Computed values

Crystal, Symmetry, System, Method, Remark, Result
Ag3SnP7, P21/m, -, HSE06, -, largest eigenvalue of the κl tensor at 300 K (HSE06 + BTE) 3.07 W m-1 K-1
ZrGeO3, "R-3, rhombohedral", temperature: 300, HSE06+D3, -, "largest eigenvalue of the κl tensor at 300 K (HSE06 + BTE) 7.84 W m-1 K-1; HSE06-BTE average κ_lat at 300 K with no isotope scattering 5.98 W m-1 K-1; fractional four-phonon scattering rate Γ4/Γ_tot of heat-carrying phonons at 300 K from the HSE06 Boltzmann transport equation (BTE) 6.2 %; thermal-conductivity-weighted median phonon mean free path at 300 K from HSE06 BTE calculations 45.0 nm; a-axis lattice thermal conductivity at 300 K (BTE, HSE06) 7.84 W m-1 K-1; HSE06-BTE κl ∥ b at 300 K 7.84 W m-1 K-1"
SrZn2O3, "Immm, orthorhombic", -, HSE06, -, largest eigenvalue of the κl tensor at 300 K (HSE06 + BTE) 4.33 W m-1 K-1
Gd3CuO6, P-1, temperature: 300, HSE06, without scattering by spins, "largest eigenvalue of the κl tensor at 300 K (HSE06 + BTE) 3.84 W m-1 K-1; HSE06-BTE average κ_lat at 300 K with no isotope scattering 3.54 W m-1 K-1; a-axis lattice thermal conductivity at 300 K (BTE, HSE06) 3.77 W m-1 K-1; HSE06-BTE κl ∥ b at 300 K 3.80 W m-1 K-1; lattice part of the thermal conductivity parallel to c at 300 K (Boltzmann transport theory, HSE06 hybrid DFT) 2.98 W m-1 K-1"